First-principles data

| compound | case | method | remark | result |
|---|---|---|---|---|
| m-HfO2 (001) slab in vacuum (P21/c, 2 cation layers) | bare slab, in-plane cell relaxed, areas from the unrelaxed cell | HSE06 on r²SCAN+rVV10 geometries | not checked against measurements; the film left that phase as it relaxed, and what it became depends on the search | slab energy in excess of the bulk crystal divided by the total area of both surfaces 0.752 J m-2; ΔE vs. bulk monoclinic (P21/c) 618.9 meV per cation; abs(E_vac(top face) − E_vac(bottom face)) 0.00 eV |
| free-standing ZrO2 slab (parent phase: polar orthorhombic Pca21, orientation: (011), cation layers: 8) | 1 × (2 Cl in place of one O) on each side of the 38 Å² cell, polar c-axis, sides named by the as-cut polarization direction | one-shot HSE06 on r²SCAN+rVV10 orbitals and geometries | not checked against measurements; the film left that phase as it relaxed, and what it became depends on the search | area-normalized excess energy ΔE/2A (average of both faces, relative to the crystal and free HCl and H2O at 0 K) 0.542 J m-2; energy with respect to the bulk monoclinic (P21/c) phase and isolated HCl and H2O molecules at 0 K 222.3 meV per cation |
| a free-standing (001) film of 6 cation layers cut from polar orthorhombic (Pca21) Hf0.5Zr0.5O2 | polar axis c, Hf and Zr in alternate planes, with 2 NH3 taken up on each face per 26 Å² cell, faces named by its polarization as cut | r²SCAN on r²SCAN+rVV10 geometries | not checked against measurements; the film left that phase as it relaxed, and what it became depends on the search | surface excess energy per unit area relative to the parent crystal and gaseous NH3 at 0 K, averaged over both sides 0.637 J m-2; energy with respect to the bulk monoclinic (P21/c) phase and isolated NH3 at 0 K 230.5 meV per cation |